DFT results

ωB97X-D3(BJ) run on gaseous F2⁺, doublet, cation of: fluorine finished: d(F–F) = 1.277 Å